DFT results

manganous fluoride (Pnma) | DFT-HSE06 | HSE06 band gap reduction on ferromagnetic spin alignment 0.73 eV | HSE06 energy gap of the FM spin configuration 3.97 eV
Cr1 F6 Mg1 Rb2 (P4/mmm) | DFT-HSE06 | HSE06 band gap reduction on ferromagnetic spin alignment 0.95 eV | HSE06 energy gap of the FM spin configuration 2.95 eV
ferric fluoride (P6₃/mcm) | DFT-HSE06 | HSE06 band gap reduction on ferromagnetic spin alignment 0.03 eV | HSE06 energy gap of the FM spin configuration 4.54 eV
Cr3 Li1 O8 Te1 (R3m) | DFT-HSE06 | HSE06 band gap reduction on ferromagnetic spin alignment 0.53 eV | HSE06 energy gap of the FM spin configuration 1.87 eV
Cr3 O8 Rb1 Te1 (C2/m) | DFT-HSE06 | HSE06 band gap reduction on ferromagnetic spin alignment 0.87 eV | HSE06 energy gap of the FM spin configuration 2.14 eV
CsMnF5 (Immm) | DFT-HSE06 | HSE06 band gap reduction on ferromagnetic spin alignment 0.85 eV | HSE06 energy gap of the FM spin configuration 3.05 eV
Rb2MnCl4 (I4/mmm) | DFT-HSE06 | HSE06 band gap reduction on ferromagnetic spin alignment 1.13 eV | HSE06 energy gap of the FM spin configuration 4.19 eV
Fe1 Na1 O8 Se2 (C2/m) | DFT-HSE06 | HSE06 band gap reduction on ferromagnetic spin alignment 0.35 eV | HSE06 energy gap of the FM spin configuration 3.28 eV
bonshtedtite (sodium iron carbonate phosphate) | DFT-HSE06 | HSE06 band gap reduction on ferromagnetic spin alignment 0.11 eV | HSE06 energy gap of the FM spin configuration 3.93 eV
Bi1 I1 Mn1 Se2 (C2/m) | DFT-HSE06 | HSE06 band gap reduction on ferromagnetic spin alignment 0.32 eV | HSE06 energy gap of the FM spin configuration 1.77 eV
F6 Fe1 Li2 (C2/m) | DFT-HSE06 | HSE06 band gap reduction on ferromagnetic spin alignment 0.21 eV | HSE06 energy gap of the FM spin configuration 2.00 eV
F1 Mn1 O4 P1 (P1̄) | DFT-HSE06 | HSE06 band gap reduction on ferromagnetic spin alignment 0.07 eV | HSE06 energy gap of the FM spin configuration 1.92 eV
NaMnF5 (C2/c) | DFT-HSE06 | HSE06 band gap reduction on ferromagnetic spin alignment 0.70 eV | HSE06 energy gap of the FM spin configuration 3.29 eV
Cr1 F6 K2 Li1 (P4/mmm) | DFT-HSE06 | HSE06 band gap reduction on ferromagnetic spin alignment 0.69 eV | HSE06 energy gap of the FM spin configuration 3.20 eV
F4 Fe1 Rb2 (I4/mmm) | DFT-HSE06 | HSE06 band gap reduction on ferromagnetic spin alignment 0.34 eV | HSE06 energy gap of the FM spin configuration 3.25 eV
KVBr3 (R-3c) | DFT-HSE06 | HSE06 band gap reduction on ferromagnetic spin alignment 0.49 eV | HSE06 energy gap of the FM spin configuration 3.38 eV